Simulation summary

decomposition of surface-bound AlH(CH3)2Br to surface-bound AlH(CH3)Br and CH3 on aluminum-terminated Al3Ta(110) by harmonic transition-state theory on r2SCAN+rVV10//rev-vdW-DF2 (remark: the same calculation in rev-vdW-DF2 missed its lab check on barriers; the barrier may be too low, as DFT didn't follow the whole path) -> log₁₀ of the forward rate constant k_f (s⁻¹) at 200 °C 6.9, log₁₀ of the forward rate constant k_f (s⁻¹) at 300 °C 7.6, log₁₀ of the forward rate constant k_f (s⁻¹) at 400 °C 8.2, base-10 logarithm of the per-site reverse rate constant in s⁻¹ at 300 °C and unit coverages 3.7
Al–Cl scission in adsorbed Al(CH3CH(CH2)CH3)3Cl yielding surface-bound Al(CH3CH(CH2)CH3)3 and Cl fragments on Al/Co-terminated CoAl(110) by harmonic transition-state theory on r2SCAN+rVV10//rev-vdW-DF2 (remark: the same calculation in rev-vdW-DF2 missed its lab check on barriers; the program warned about an electronic state; the barrier may be too low, as DFT didn't follow the whole path; the slab's lower magnetic state isn't used) -> log₁₀ of the forward rate constant k_f (s⁻¹) at 200 °C 10.0, log₁₀ of the forward rate constant k_f (s⁻¹) at 300 °C 10.5, log₁₀ of the forward rate constant k_f (s⁻¹) at 400 °C 10.9, base-10 logarithm of the per-site reverse rate constant in s⁻¹ at 300 °C and unit coverages 4.6
reaction AlH3(N(CH3)3)* → AlH2(N(CH3)3)* + H* on Al/Ni-terminated NiAl(110) precovered with 12.8 Al per nm², A = 0.94 nm² by harmonic transition-state theory on RPBE//rev-vdW-DF2 (remark: may be too fast, as any rise to the separated fragments isn't counted) -> log₁₀ of the forward rate constant k_f (s⁻¹) at 200 °C 11.1, log₁₀ of the forward rate constant k_f (s⁻¹) at 300 °C 11.5, log₁₀ of the forward rate constant k_f (s⁻¹) at 400 °C 11.8, log10 of the reactive sticking coefficient at 300 °C -3.0
reaction Ru(C2H5)Cp(CO)2* → RuCp(CO)2* + C2H5* on Ru(0001) precovered with 3.1 C2H5 per nm², A = 1.59 nm² by harmonic transition-state theory on optB88-vdW//rev-vdW-DF2 (remark: the same calculation in rev-vdW-DF2 missed its lab check on clean surfaces' barriers; the barrier may be too high, as the path starts above the reactants' lowest state; may be too fast, as any rise to the separated fragments isn't counted) -> log₁₀ of the forward rate constant k_f (s⁻¹) at 200 °C 6.6, log₁₀ of the forward rate constant k_f (s⁻¹) at 300 °C 7.8, log₁₀ of the forward rate constant k_f (s⁻¹) at 400 °C 8.6, log10 of the unblocked reaction probability per gas-surface encounter at 300 °C (no blocking by the layer) 0.0
formation of adsorbed molybdenum and iodine atoms from adsorbed MoI on silicon-terminated hexagonal MoSi2(10-11) by harmonic transition-state theory on rev-vdW-DF2 (remark: this method missed its lab check on barriers; the surface itself rearranges; the saddle is mainly another motion than the bond's breaking) -> log₁₀ of the forward rate constant k_f (s⁻¹) at 200 °C 1.3, log₁₀ of the forward rate constant k_f (s⁻¹) at 300 °C 3.3, log₁₀ of the forward rate constant k_f (s⁻¹) at 400 °C 4.6, base-10 logarithm of the per-site reverse rate constant in s⁻¹ at 300 °C and unit coverages 8.6
SiF2(ads) → SiF(ads) + F(ads) on CoSi(100) with mixed Co/Si termination by harmonic transition-state theory on rev-vdW-DF2 (remark: this method missed its lab check on barriers) -> log₁₀ of the forward rate constant k_f (s⁻¹) at 200 °C 4.4, log₁₀ of the forward rate constant k_f (s⁻¹) at 300 °C 5.8, log₁₀ of the forward rate constant k_f (s⁻¹) at 400 °C 6.7, base-10 logarithm of the per-site reverse rate constant in s⁻¹ at 300 °C and unit coverages 11.0, log10 of the reactive sticking coefficient at 300 °C 0.0
reaction HBr* → Br* + H* on Si-terminated TiSi(210) (axes b < c < a) by harmonic transition-state theory on rev-vdW-DF2 (remark: this method missed its lab check on barriers; the saddle is mainly another motion than the bond's breaking) -> log₁₀ of the forward rate constant k_f (s⁻¹) at 200 °C 12.7, log₁₀ of the forward rate constant k_f (s⁻¹) at 300 °C 12.8, log₁₀ of the forward rate constant k_f (s⁻¹) at 400 °C 12.8, base-10 logarithm of the per-site reverse rate constant in s⁻¹ at 300 °C and unit coverages 2.2, log10 of the reactive sticking coefficient at 300 °C 0.0
*SiClF → *SiF + *Cl on C54-TiSi2(111) (Si-terminated) by harmonic transition-state theory on RPBE//rev-vdW-DF2 (remark: the saddle has no imaginary mode on a rigid slab; the surface itself rearranges) -> log₁₀ of the forward rate constant k_f (s⁻¹) at 200 °C 4.2, log₁₀ of the forward rate constant k_f (s⁻¹) at 300 °C 5.6, log₁₀ of the forward rate constant k_f (s⁻¹) at 400 °C 6.5, base-10 logarithm of the per-site reverse rate constant in s⁻¹ at 300 °C and unit coverages 9.0
*HCHO → *HCO + *H on Mo3Si(110) (Si-terminated) by harmonic transition-state theory on rev-vdW-DF2 (remark: this method missed its lab check on barriers) -> log₁₀ of the forward rate constant k_f (s⁻¹) at 200 °C 8.1, log₁₀ of the forward rate constant k_f (s⁻¹) at 300 °C 9.0, log₁₀ of the forward rate constant k_f (s⁻¹) at 400 °C 9.6, base-10 logarithm of the per-site reverse rate constant in s⁻¹ at 300 °C and unit coverages 11.5, log10 of the reactive sticking coefficient at 300 °C 0.0
H loss from cyclic CH(CH2CH3)CH2CH2CH2CH2* to cyclic C(CH2CH3)CH2CH2CH2CH2* and adsorbed H on Si-terminated CoSi2(111) by harmonic transition-state theory on optB88-vdW//rev-vdW-DF2 (remark: the same calculation in rev-vdW-DF2 missed its lab check on barriers) -> log₁₀ of the forward rate constant k_f (s⁻¹) at 200 °C -0.5, log₁₀ of the forward rate constant k_f (s⁻¹) at 300 °C 1.8, log₁₀ of the forward rate constant k_f (s⁻¹) at 400 °C 3.3, base-10 logarithm of the per-site reverse rate constant in s⁻¹ at 300 °C and unit coverages 3.6, log10 of the reactive sticking coefficient at 300 °C -9.5
Rh(CO)2* dissociation into Rh(CO)* and CO* on Rh(111) by harmonic transition-state theory on RPBE//rev-vdW-DF2 -> log₁₀ of the forward rate constant k_f (s⁻¹) at 200 °C 11.8, log₁₀ of the forward rate constant k_f (s⁻¹) at 300 °C 12.0, log₁₀ of the forward rate constant k_f (s⁻¹) at 400 °C 12.2, base-10 logarithm of the per-site reverse rate constant in s⁻¹ at 300 °C and unit coverages 11.4
breakdown of CH3CH already adsorbed on N/Ti-terminated TiN(100) into CH3* and CH* by harmonic transition-state theory on rev-vdW-DF2 (remark: this method missed its lab check on barriers) -> log₁₀ of the forward rate constant k_f (s⁻¹) at 200 °C -0.4, log₁₀ of the forward rate constant k_f (s⁻¹) at 300 °C 2.0, log₁₀ of the forward rate constant k_f (s⁻¹) at 400 °C 3.8, base-10 logarithm of the per-site reverse rate constant in s⁻¹ at 300 °C and unit coverages 5.5
*SiHCl2 → *SiHCl + *Cl on Mo5Si3(110) (Si-terminated) by harmonic transition-state theory on optB88-vdW//rev-vdW-DF2 (remark: the same calculation in rev-vdW-DF2 missed its lab check on barriers) -> log₁₀ of the forward rate constant k_f (s⁻¹) at 200 °C 3.9, log₁₀ of the forward rate constant k_f (s⁻¹) at 300 °C 5.5, log₁₀ of the forward rate constant k_f (s⁻¹) at 400 °C 6.6, base-10 logarithm of the per-site reverse rate constant in s⁻¹ at 300 °C and unit coverages 3.2
NH2N(ads) → NH2(ads) + N(ads) on the Mo(110) surface by harmonic transition-state theory on RPBE//rev-vdW-DF2 -> log₁₀ of the forward rate constant k_f (s⁻¹) at 200 °C 8.4, log₁₀ of the forward rate constant k_f (s⁻¹) at 300 °C 9.3, log₁₀ of the forward rate constant k_f (s⁻¹) at 400 °C 10.0, base-10 logarithm of the per-site reverse rate constant in s⁻¹ at 300 °C and unit coverages -7.9
CH2(ads) → CH(ads) + H(ads) on Al3Sc(111) with mixed Al/Sc termination by harmonic transition-state theory on rev-vdW-DF2 (remark: this method missed its lab check on barriers) -> log₁₀ of the forward rate constant k_f (s⁻¹) at 200 °C 1.1, log₁₀ of the forward rate constant k_f (s⁻¹) at 300 °C 3.2, log₁₀ of the forward rate constant k_f (s⁻¹) at 400 °C 4.7, base-10 logarithm of the per-site reverse rate constant in s⁻¹ at 300 °C and unit coverages 6.1
NiSi(010) surface step SiFI(ad) → SiF(ad) + I(ad) (Ni/Si-terminated, cell edges b < a < c) by harmonic transition-state theory on optB88-vdW//rev-vdW-DF2 (remark: the same calculation in rev-vdW-DF2 missed its lab check on barriers) -> log₁₀ of the forward rate constant k_f (s⁻¹) at 200 °C 10.3, log₁₀ of the forward rate constant k_f (s⁻¹) at 300 °C 10.7, log₁₀ of the forward rate constant k_f (s⁻¹) at 400 °C 11.1, base-10 logarithm of the per-site reverse rate constant in s⁻¹ at 300 °C and unit coverages 7.9